DFT results

self-trapped holes (a peroxide at charge +2) in amorphous In-Ga oxide (In:Ga = 2:1), on atoms within a few Å of an O site at the top of the valence band, originally bonded to In at 2.06 Å, In at 2.10 Å, In at 2.28 Å, Fermi level at the conduction band minimum, against the perfect film by HSE06 (relaxed in HSE06) (remark: a learned potential made the glass; not checked against measurements, and a related check on crystals missed; one site in one model) → formation energy in charge state +2 2.66 eV, formation energy in charge state +1 1.57 eV